Within r²SCAN+rVV10, substitutional vanadium on the Ti site in TiAl<sub>2</sub> (P6<sub>3</sub>/mmc) (1 of 12 replaced) is found to have an electronic density of states near the Fermi level (within about 0.4 eV) of 0.427 states/eV per atom.
VCo3Ni3 (P63/m) was studied in SevenNet-l3i5 (machine-learned potential), where its volume equals 10.8 A^3/atom.
Within r2SCAN, Cd<sub>Na</sub> in NaGaCl<sub>4</sub> (P2<sub>1</sub>2<sub>1</sub>2<sub>1</sub>) (1 of 4 replaced) (remark: doubtful) is found to have a net μ<sub>spin</sub> per cell of 1 Bohr magnetons and a maximum site-projected spin moment of 0.387 Bohr magnetons.
Within PBEsol, neutral Ti<sub>In</sub> in Ti<sub>3</sub>In (Fm-3m) (32-atom supercell) is found to have an electronic density of states near the Fermi level (within about 0.4 eV) of 1.467 states/eV per atom, a degree of spin polarisation around E<sub>F</sub> of -6.43 % and a maximum site-projected spin moment of 1.201 Bohr magnetons.
TaNbO<sub>5</sub> (Pm) was studied in BLYP, where its calculated widest band gap in the vicinity of the Fermi level equals 1.883 eV and its calculated energy of the lowest unoccupied state relative to the highest occupied state equals 1.883 eV.
Within MS2, Ba<sub>2</sub>TiSnO<sub>6</sub> (Fm-3m) is found to have a calculated widest band gap in the vicinity of the Fermi level of 3.267 eV and a calculated energy of the lowest unoccupied state relative to the highest occupied state of 3.267 eV.
Cd<sub>Tl</sub> in KTlI<sub>2</sub> (R-3m) (1 of 7 replaced) was studied in r²SCAN+rVV10, where its net μ<sub>spin</sub> per cell equals 1 Bohr magnetons and its maximum site-projected spin moment equals 0.528 Bohr magnetons.
Within MACE-MPA-0 (machine-learned potential), CaYLuO<sub>4</sub> (Cmc2<sub>1</sub>) is found to have a bulk modulus B<sub>0</sub> of 123 GPa.
Within PBEsol, FeNiZn<sub>2</sub> (P4/mmm) is found to have a C<sub>12</sub> of 72.31 GPa, a C<sub>13</sub> of 140.4 GPa, a C<sub>33</sub> of 197.9 GPa, a C<sub>44</sub> of 113.9 GPa, a maximum site-projected spin moment of 2.338 Bohr magnetons and a Poisson's ratio from the Hill-averaged bulk and shear moduli of 0.311.
Neutral V<sub>Cs</sub> (next to 6 H) in Cs<sub>5</sub>H<sub>4</sub>Br (C2/m) (30-atom supercell, referenced to the pure elements) was studied in PBEsol, where its E<sub>form</sub> equals 2.64 eV.
The (1 0 0) surface of ordered PbS<sub>0.8</sub>Te<sub>0.2</sub> (Immm) (film thickness 8.5 Å) was studied in HSE06, where its calculated smallest valence-to-conduction band gap at the same k-point equals 1.267 eV.
Fe<sub>4</sub>Pt<sub>2</sub>Pd<sub>3</sub> (C2/m) was studied in HLE17, where its electronic density of states near the Fermi level (within about 0.2 eV) equals 0.687 states/eV per atom, its degree of spin polarisation around E<sub>F</sub> equals -73.65 % and its maximum site-projected spin moment equals 3.202 Bohr magnetons.